Simulation summary

Within LDA, a parallel heterobilayer of MgCl₂ on HfS₂ with AbC AbC stacking (site order bottom to top, uppercase = anion, coherently strained layers) (remark: not checked against measurements) is found to have a valence-band maximum (VBM) vs. vacuum above the slab of -6.278 eV and a CBM energy referenced to the top-surface vacuum level of -5.322 eV.

Within LDA, a bilayer of GaSe-type Ga2SSe (S-Ga-Ga-Se from the bottom) on PtSe2 in AbC AccA stacking (site order bottom to top, uppercase = anion, coherently strained layers) (remark: not checked against measurements) is found to have a valence-band maximum (VBM) vs. vacuum above the slab of -5.264 eV and a CBM energy referenced to the top-surface vacuum level of -4.061 eV.

Within rev-vdW-DF2, a parallel bilayer of H-WTe2 on ZrS2 in AbC BcB stacking (site order bottom to top, uppercase = anion, coherently strained layers) (remark: not checked against measurements; rough, as the gap is nearly or fully closed) is found to have a valence-band maximum (VBM) vs. vacuum above the slab of -4.985 eV and a CBM energy referenced to the top-surface vacuum level of -5.043 eV.

AlSe/HfSe₂ bilayer with AlSe in the GaSe structure on top, antiparallel, AbC AccA stacking (site order bottom to top, uppercase = anion, coherently strained layers) was studied in HSE06 on r²SCAN+rVV10 geometries (remark: not checked against measurements), where its VB edge position at Γ relative to E_vac on the upper side equals -6.051 eV, its proportion of the valence-band-edge state localised in layer 1 from the bottom equals 100 %, its proportion of the valence-band-edge state localised in layer 2 from the bottom equals 0.00 %, its vacuum-aligned CBM at M (top-side vacuum reference) equals -4.789 eV, its layer 1 contribution to the CBM (layers counted from the bottom) equals 100 % and its layer 2 contribution to the CBM (layers counted from the bottom) equals 0.00 %.

Within LDA, a parallel bilayer of H-WTe2 on PtS2 in AbC BcB stacking (site order bottom to top, uppercase = anion, coherently strained layers) (remark: not checked against measurements) is found to have a valence-band maximum (VBM) vs. vacuum above the slab of -5.036 eV and a CBM energy referenced to the top-surface vacuum level of -4.421 eV.

the PtS₂/Al₂Te₃ heterobilayer with polar α-In₂Se₃-type Al₂Te₃ (2×2/√3×√3 interface, twist θ = 30°, polar sheet strained to commensurability, its P toward PtS₂, contact on its CN = 4 side) was studied in rev-vdW-DF2 with spin-orbit coupling (remark: not checked against measurements; rough, as the gap is nearly or fully closed), where its valence band edge with respect to the vacuum above, at Γ of the supercell's folded zone equals -4.803 eV, its proportion of the valence-band-edge state localised in layer 1 from the bottom equals 100 %, its proportion of the valence-band-edge state localised in layer 2 from the bottom equals 0.00 %, its conduction band minimum relative to the vacuum above (at 0.92 of the way from Γ to M in the supercell's folded zone) equals -4.797 eV, its layer 1 contribution to the CBM (layers counted from the bottom) equals 3 % and its layer 2 contribution to the CBM (layers counted from the bottom) equals 97 %.

the HfSe₂/Al₂Se₃ heterobilayer with polar α-In₂Se₃-type Al₂Se₃ (commensurate 1×1/1×1 heterobilayer, strain applied to the polar layer, whose dipole points at HfSe₂ on its 4-fold coordinated face) was studied in r²SCAN+rVV10 (remark: not checked against measurements; rough, as the gap is nearly or fully closed), where its E_v relative to the top-surface vacuum level (maximum at k = 0.24 × ΓM from Γ) equals -5.006 eV, its proportion of the valence-band-edge state localised in layer 1 from the bottom equals 100 %, its proportion of the valence-band-edge state localised in layer 2 from the bottom equals 0.00 %, its vacuum-aligned CBM at M (top-side vacuum reference) equals -4.982 eV, its layer 1 contribution to the CBM (layers counted from the bottom) equals 1 % and its layer 2 contribution to the CBM (layers counted from the bottom) equals 99 %.

Within r²SCAN+rVV10, a bilayer van der Waals heterostructure of MgCl₂ on SnS₂ in the antiparallel AbC BaC configuration (site order bottom to top, uppercase = anion, coherently strained layers) (remark: not checked against measurements) is found to have an E_v relative to the top-surface vacuum level (maximum at k = 0.28 × ΓM from Γ) of -6.998 eV, a proportion of the valence-band-edge state localised in layer 1 from the bottom of 100 %, a proportion of the valence-band-edge state localised in layer 2 from the bottom of 0.00 %, a vacuum-aligned CBM at M (top-side vacuum reference) of -5.066 eV, a layer 1 contribution to the CBM (layers counted from the bottom) of 100 % and a layer 2 contribution to the CBM (layers counted from the bottom) of 0.00 %.

Within r²SCAN+rVV10, a parallel bilayer of MgBr2 in AbC BcA stacking (sites lettered from the bottom, anions in capitals) (remark: not checked against measurements) is found to have a VB edge position at Γ relative to E_vac on the upper side of -7.721 eV, a proportion of the valence-band-edge state localised in layer 1 from the bottom of 50 % and a proportion of the valence-band-edge state localised in layer 2 from the bottom of 50 %.

Within optB86b-vdW, a parallel bilayer of CdI2-type ZnBr2 on GaSe in AbbA BcA stacking (site order bottom to top, uppercase = anion, coherently strained layers) (remark: not checked against measurements) is found to have a valence-band maximum (VBM) vs. vacuum above the slab of -5.885 eV and a CBM energy referenced to the top-surface vacuum level of -3.978 eV.

Within rev-vdW-DF2 with spin-orbit coupling, a 4-layer stack of MoSi2N4 in AbBcBbA CaAbAaC AbBcBbA BcCaCcB stacking (stacking listed bottom to top, anions in uppercase) (remark: not checked against measurements) is found to have a VB edge position at Γ relative to E_vac on the upper side of -5.272 eV, a proportion of the valence-band-edge state localised in layer 1 from the bottom of 6 %, a proportion of the valence-band-edge state localised in layer 2 from the bottom of 87 %, a proportion of the valence-band-edge state localised in layer 3 from the bottom of 7 %, a proportion of the valence-band-edge state localised in layer 4 from the bottom of 0.00 % and an E_CBM(K) − E_vac (top side) of -3.836 eV.

a 6-layer stack of BN in Ab Bc Ca Ab Ca Ab stacking (sites lettered from the bottom, anions in capitals) was studied in rev-vdW-DF2 (remark: not checked against measurements), where its valence-band maximum (VBM) vs. vacuum above the slab equals -5.622 eV and its CBM energy referenced to the top-surface vacuum level equals -1.649 eV.

Within r²SCAN+rVV10, a parallel bilayer of Bi2SeTe2 in AbCaB AbCaB stacking (stacking listed bottom to top, anions in uppercase) (remark: not checked against measurements) is found to have a VB maximum position w.r.t. the vacuum above the slab (at 0.08 of the Γ→K segment) of -5.444 eV, a proportion of the valence-band-edge state localised in layer 1 from the bottom of 50 %, a proportion of the valence-band-edge state localised in layer 2 from the bottom of 50 %, a CBM at Γ vs. vacuum (top surface) of -4.535 eV, a layer 1 contribution to the CBM (layers counted from the bottom) of 50 % and a layer 2 contribution to the CBM (layers counted from the bottom) of 50 %.

Within r²SCAN+rVV10, a bilayer of α-In2Se3-type In2Te3 (fourfold side up) on α-In2Se3-type In2Te3 (fourfold side down) in AbBcA CaBbC stacking (stacking listed bottom to top, anions in uppercase) (remark: not checked against measurements; a layer's own planes slip at some shifts, so it may keep its form only by symmetry) is found to have an E_v relative to the top-surface vacuum level (maximum at k = 0.33 × ΓM from Γ) of -4.743 eV, a proportion of the valence-band-edge state localised in layer 1 from the bottom of 50 %, a proportion of the valence-band-edge state localised in layer 2 from the bottom of 50 %, a vacuum-aligned CBM at M (top-side vacuum reference) of -3.995 eV, a layer 1 contribution to the CBM (layers counted from the bottom) of 50 % and a layer 2 contribution to the CBM (layers counted from the bottom) of 50 %.

an α-In2Se3-type monolayer of Ga2SSe2 (S-Ga-Se-Ga-Se from the bottom) (the polar form is the one with its fourfold metal below, in the reversed form with its fourfold metal above, on the polar form's lattice) was studied in r²SCAN+rVV10 (remark: not checked against measurements), where its E_v relative to the top-surface vacuum level (maximum at k = 0.22 × ΓM from Γ) equals -5.074 eV and its vacuum-aligned CBM at M (top-side vacuum reference) equals -3.435 eV.

a bilayer of GaSe-type Ga2SSe (Se-Ga-Ga-S from the bottom) on HfS2 in AbC AccA stacking (site order bottom to top, uppercase = anion, coherently strained layers) was studied in rev-vdW-DF2 (remark: not checked against measurements), where its valence-band maximum (VBM) vs. vacuum above the slab equals -6.284 eV and its CBM energy referenced to the top-surface vacuum level equals -5.506 eV.